First-principles data

NbNi4Ru [F-43m] was studied in r2SCAN, where its shear modulus equals 124 GPa, its Young's modulus equals 318 GPa, its Poisson ratio equals 0.28, its density equals 9.87 g/cm³, its hydrostatic bulk modulus equals 244 GPa and its universal anisotropy index equals 0.00.

C14H26Cl4Hg2N2O4P2S2 [P-1] was studied in r2SCAN+rVV10 shifted to the HSE06 gap, where its refractive index at long wavelengths equals 1.77, its electronic permittivity equals 3.15, its refractive index at 589 nm equals 1.82, its birefringence at long wavelengths equals 0.174, its birefringence at 589 nm equals 0.205 and its Abbe number equals 24.